DFT results

formula; system; functional; remark; intrinsic coercive field from max. dE/dP along the path, forward switching [MV/cm]; intrinsic coercive field from max. dE/dP along the path, backward switching [MV/cm]
wurtzite Al0.67Sc0.33N with La on 16.7% of the cation sites; (0001) film at +2% biaxial strain, one quasi-random Al24Sc16La8N48 cell, uniform polarization reversal through the layered hexagonal structure; DFT-r2SCAN; "the same calculation in r2SCAN+rVV10 missed its lab check; real films switch at far lower fields"; 18.9; 20.6
polar orthorhombic (Pca21) HfO2 with Y on 12.5% of the cation sites and Nb on 12.5% of the cation sites; stress-free, one SQS (Hf24Y4Nb4O64), homogeneous switching, polar layers become spacers and spacers become polar; r²SCAN+rVV10; "this method missed its lab check; another path to the same state is lower; real films switch at far lower fields"; 12.1; 12.5
polar orthorhombic (Pca21) ZrO2 with La on 6.25% of the cation sites and Nb on 6.25% of the cation sites; stress-free, one quasi-random Zr28La2Nb2O64 cell, uniform polarization reversal with the polar and spacer layers swapping roles; DFT (LDA); "the same calculation in r2SCAN+rVV10 missed its lab check; real films switch at far lower fields"; 7.6; 8.6
wurtzite Al0.67Sc0.33N with 12.5% In on the cation sublattice; fully relaxed, one Al26Sc16In6N48 SQS, uniform switching through the layered hexagonal (P6_3/mmc) structure; DFT-PBEsol; "the same calculation in r2SCAN+rVV10 missed its lab check; real films switch at far lower fields"; 11.4; 11.2
wurtzite Al0.67Sc0.33N with 12.5% Lu on the cation sublattice; fully relaxed, one Al26Sc16Lu6N48 SQS, uniform switching through the layered hexagonal (P6_3/mmc) structure; DFT-PBEsol; "the same calculation in r2SCAN+rVV10 missed its lab check; real films switch at far lower fields"; 6.8; 6.5
polar orthorhombic Hf0.5Zr0.5O2 (space group Pca2₁); 0% biaxially strained (111) film, disorder represented by a single Hf16Zr16O64 SQS, concerted polarization flip, polar and spacer layers exchanging roles; DFT-r2SCAN; "the same calculation in r2SCAN+rVV10 missed its lab check; another path to the same state is lower; real films switch at far lower fields"; 13.3; 13.0
wurtzite AlN with 25% Sc on the cation sublattice; (0001) thin film, in-plane biaxial strain -1%, one Al36Sc12N48 quasirandom supercell, homogeneous ferroelectric switching along the path through the planar h-BN-like configuration; DFT-PBEsol; "the same calculation in r2SCAN+rVV10 missed its lab check; real films switch at far lower fields"; 28.2; 28.0
wurtzite GaN with 4.17% Mg and 2.08% Nb on the cation sublattice; fully relaxed, one Ga45Mg2NbN48 SQS, uniform switching through the layered hexagonal (P6_3/mmc) structure; DFT-PBEsol; "the same calculation in r2SCAN+rVV10 missed its lab check; real films switch at far lower fields"; 35.6; 35.7
ZrO2:Ge (Pca2₁, Ge on 6.25% of cation sites); (111) film, +1% biaxial strain, Zr30Ge2O64 SQS cell, homogeneous polarization switching via the tetragonal phase; DFT-PBEsol; "the same calculation in r2SCAN+rVV10 missed its lab check; real films switch at far lower fields"; 8.1; 6.2
HfO2:Ti (Pca2₁, Ti on 6.25% of cation sites); (001) film, -3% biaxial strain, Hf30Ti2O64 SQS cell, homogeneous polarization switching via the tetragonal phase; r²SCAN+rVV10; "this method missed its lab check; the tetragonal structure is no minimum here, so the path may pass by others; real films switch at far lower fields"; 21.9; 22.1
polar orthorhombic (Pca21) HfO2 with Ba on 3.12% of the cation sites and compensating vacancies on 1.56% of the O sites; (001) film at -1% biaxial strain, one quasi-random Hf31BaO63 cell, uniform polarization reversal through the tetragonal structure; DFT-PBEsol; "the same calculation in r2SCAN+rVV10 missed its lab check; real films switch at far lower fields"; 16.8; 9.1
polar orthorhombic (Pca21) ZrO2 with Ca on 3.12% of the cation sites and compensating vacancies on 1.56% of the O sites; (001) film, -2% biaxial strain, Zr31CaO63 SQS cell, homogeneous polarization switching via the tetragonal phase; DFT-PBEsol; "the same calculation in r2SCAN+rVV10 missed its lab check; real films switch at far lower fields"; 7.6; 6.1
wurtzite AlN with 33.3% Lu on the cation sublattice; (0001) thin film, in-plane biaxial strain -3%, one Al32Lu16N48 quasirandom supercell, homogeneous ferroelectric switching along the path through the planar h-BN-like configuration; DFT-PBEsol; "the same calculation in r2SCAN+rVV10 missed its lab check; real films switch at far lower fields"; 38.9; 40.0
ZrO2:Ti (Pca2₁, Ti on 12.5% of cation sites); σ = 0, Zr28Ti4O64 SQS (one configuration), homogeneous P reversal through P4_2/nmc; r²SCAN+rVV10; "this method missed its lab check; real films switch at far lower fields"; 9.3; 10.5
Hf0.5Zr0.5O2:Ti (Pca2₁, Ti on 6.25% of cation sites); +1% biaxially strained (001) film, disorder represented by a single Hf15Zr15Ti2O64 SQS, concerted polarization flip, polar and spacer layers exchanging roles; DFT-r2SCAN; "the same calculation in r2SCAN+rVV10 missed its lab check; real films switch at far lower fields"; 24.1; 24.8
HfO2:Si (Pca2₁, Si on 6.25% of cation sites); (001) thin film, in-plane biaxial strain -3%, one Hf30Si2O64 quasirandom supercell, homogeneous ferroelectric switching along the Pbcm path in which O²⁻ penetrates the cation planes; r²SCAN+rVV10; "this method missed its lab check; real films switch at far lower fields"; 25.6; 25.9
polar orthorhombic (Pca21) Hf0.5Zr0.5O2 with Y on 3.12% of the cation sites and Ta on 3.12% of the cation sites; σ = 0, Hf15Zr15YTaO64 SQS (one configuration), homogeneous P reversal through P4_2/nmc; DFT-PBEsol; "the same calculation in r2SCAN+rVV10 missed its lab check; real films switch at far lower fields"; 14.0; 13.5
polar orthorhombic (Pca21) HfO2 with Se on 6.25% of the anion sites; stress-free, Hf32O60Se4 cell, uniform polarization reversal with oxygen crossing the cation planes, through Pbcm; DFT-r2SCAN; "the same calculation in r2SCAN+rVV10 missed its lab check; real films switch at far lower fields"; 11.0; 11.2
polar orthorhombic (Pca21) HfO2 with Sr on 3.12% of the cation sites and compensating vacancies on 1.56% of the O sites; -1% biaxially strained (001) film, disorder represented by a single Hf31SrO63 SQS, concerted polarization flip, polar and spacer layers exchanging roles; DFT-r2SCAN; "the same calculation in r2SCAN+rVV10 missed its lab check; real films switch at far lower fields"; 15.7; 14.3
Sc-doped wurtzite AlN (41.7% of cations replaced), dopants in full columns along [0001]; stress-free conditions, Al28Sc20N48 computational cell, concerted polarization reversal of the whole cell via the layered hexagonal geometry; DFT-r2SCAN; "the same calculation in r2SCAN+rVV10 missed its lab check; real films switch at far lower fields"; 13.0; 12.6
Hf0.5Zr0.5O2 (polar orthorhombic, Pca2_1) co-doped with Gd on 6.25% and Si on 3.12% of cation sites, with charge-compensating vacancies on 1.56% of the O sublattice; stress-free, one SQS (Zr15Hf14Gd2SiO63), homogeneous switching, polar layers become spacers and spacers become polar; DFT-r2SCAN; "the same calculation in r2SCAN+rVV10 missed its lab check; includes an atom's hop to another site; real films switch at far lower fields"; 7.2; 4.3
polar orthorhombic ZrO2 (space group Pca2₁); biaxial strain -1% in the (001) film plane, domain-wall-free switching along the path that swaps polar and spacer layers; r²SCAN+rVV10; "this method missed its lab check; real films switch at far lower fields"; 11.1; 11.1
polar orthorhombic (Pca21) Hf0.5Zr0.5O2 with La on 6.25% of the cation sites and F on 3.12% of the anion sites; zero stress, single Hf15Zr15La2O62F2 SQS, homogeneous polarization switching via Pbcm, O ions crossing the cation planes; DFT-r2SCAN; "the same calculation in r2SCAN+rVV10 missed its lab check; real films switch at far lower fields"; 16.4; 15.7
Sn-doped polar orthorhombic (Pca2_1) ZrO2 with Sn on 6.25% of the cation sites and uncompensated vacancies on 3.12% of the O sites; zero stress, single Zr30Sn2O62 SQS, homogeneous polarization switching via Pbcm, O ions crossing the cation planes; r²SCAN+rVV10; "this method missed its lab check; real films switch at far lower fields"; 11.7; 11.7